rev-vdW-DF2 gives the band of the antisymmetric N-C stretch of CH3 bonded to N (mixed with the skeletal bend at Hf bonded to five N; 2 modes per cell) at the reacting site after the step N-H* + Hf(NMe2)4 → N-Hf(NMe2)3* + HNMe2 on AlN(10-10), with one NH2 on each top Al and one H on each top N (0.9 nm² cell) (remark: not checked against measurements; the product may have lower forms) an I_IR per cell (E ⊥ surface) of 17 km/mol.
DFT (r2SCAN) predicts that off-center Hf on Cu's site in copper dialuminide (CuAl₂) (space group I4/mcm) (remark: not checked against measurements; a host atom left its site as it relaxed; may depend on the cell's size) has a formation energy relative to the most stable Hf site in the extreme Cu-rich limit, where a native defect has zero formation energy of 2.89 eV, a formation energy relative to the most stable Hf site in the extreme Al-rich limit, where a native defect has zero formation energy of 1.56 eV and a defect formation energy relative to the lowest-energy Hf site, with chemical potentials halfway between their extremes of 2.22 eV.
DFT (r2SCAN) gives Ge_{Zn} in indium gallium zinc oxide (ZnInGaO₄) (space group R3m) a nearest-neighbour Ge–O distance, charge state +2 of 1.80 angstrom and a Ge displacement from the ideal lattice site, charge state +2 of 0.06 angstrom.
r2SCAN+rVV10 predicts that one Kr atom in Si₄O₅N₂ (amorphous) (TS at one cell's bottleneck, 6 Si/1 N/5 O ring, center 1.96 Å from nearest undisplaced glass atom, min. contact Kr–O 2.61 Å) (remark: a learned potential made the glass) has a Kr Bader charge of 0.01 e, a maximum displacement d_max of any glass atom of 0.68 angstrom and an E_strain (glass) of 1.20 eV.
LAK ΔSCF on r2SCAN geometries gives an O atom (bonded to 1 Si at 1.62 Å and 1 Ti at 1.84 Å with an angle of 133°; 2.0 Å into the amorphous SiO2 from the electrode's outer plane) in a stack of MIM capacitor with TiN(001) electrodes, amorphous HfO₂ and amorphous SiO₂ dielectrics and 1.7 added O per nm² (remark: atoms' shifts narrowly missed their lab check; one small model of the interface; the oxide's binding energies are probably too high) a Fermi-level-referenced O 1s binding energy (calibrated with one measured line) of 530.34 eV.
rev-vdW-DF2 gives Co_5 on low-temperature (α) cristobalite SiO₂(101), 4.9 F·nm⁻² (lowest-energy structure found, unreacted with the surface) (remark: the same calculation in r2SCAN+rVV10 missed its lab check; rests on an intact structure that is metastable against reacting with the surface; a cluster changed between flat and heaped in this method; the flat form isn't level) an average adatom–adatom binding energy per atom of the cluster, isolated-adatom reference (positive = attractive) of 2.45 eV, an adatom detachment energy (one atom, final state an isolated adatom) of 3.40 eV, an energy per atom above the bulk-metal reference of 2.58 eV, a binding energy per atom relative to free atoms (positive = bound) of 2.59 eV and a binding energy relative to separate adsorbed clusters of 3 and 2 atoms (positive if bound) of 3.53 eV.
DD-RSH-CAM predicts that Si_{F} in fluorite calcium fluoride has a zero-phonon line (ZPL) for hole capture at q = +2 of 8.35 eV, a Franck–Condon shift for hole capture at charge +2 of 3.22 eV, an average phonon energy for hole capture in charge state +2 of 36 meV, a lower limit on the Huang–Rhys factor for hole capture by a center of charge +2 of 90.0, a classical energy barrier for hole capture by multiphonon emission at charge +2 of 2.04 eV and a PL band maximum ħω_max for radiative capture of a VBM hole in charge state +2 of 5.13 eV.
r2SCAN+rVV10 predicts that an inhibitor layer of butanal (bound by butanal → C4H7O* + H*) on bare C54-TiSi2(001) (1.57 nm² cell, 0.6 molecules per nm²) (remark: the slab has a lower form) has an average C-Ti bond length to the surface of 2.58 angstrom, an average C-Si bond length to the surface of 2.01 angstrom, an average O-Ti bond length to the surface of 1.87 angstrom, a mean net Bader charge of the largest adsorbed fragment per molecule of -1.78 e and a change in the cell's dipole moment from the uninhibited surface (positive if its positive end points outward) of 0.16 e Å.